## Y3AgZn3Si2 in P-62m
PBEsol results
lowest optical phonon at the zone centre (negative if imaginary): 103.7 cm⁻¹
resistivity from phonons at 300 K (in the basal plane): 50.32 μΩ cm
resistivity from phonons at 300 K (along c): 21.56 μΩ cm
electron-phonon coupling constant λ: 0.175
electrons' mean free path at 300 K: 10.55 nm

## Ag3AuSe2 in R32, uniaxial ε_[11-20] = +2%, ε_⊥ = 0
r2SCAN results
lowest optical phonon at the zone centre (negative if imaginary): 46.76 cm⁻¹

## InGaSe2 in P3m1, under 1 GPa pressure
rVV10 results
lowest optical phonon at the zone centre (negative if imaginary): 22.85 cm⁻¹

## BaBeSi in Pnma
LDA results
lowest optical phonon at the zone centre (negative if imaginary): 52.61 cm⁻¹

## SnSeS4 in P2/m
LDA results
lowest optical phonon at the zone centre (negative if imaginary): 77.36 cm⁻¹

## HfTi2V6Mn3 in Immm, -3.6% isotropic strain within the (001) plane
PBEsol results
lowest optical phonon at the zone centre (negative if imaginary): 137.2 cm⁻¹

## SeO2 in C2/c
rev-vdW-DF2 results
lowest optical phonon at the zone centre (negative if imaginary): 107.2 cm⁻¹

## Zr3SSe5 in P3m1, under 4 GPa pressure
GFN1-xTB (tight binding) results
remark: doubtful: it relaxed to a cell whose proportions differ from the given one's by over 8%
lowest optical phonon at the zone centre (negative if imaginary): 27.17 cm⁻¹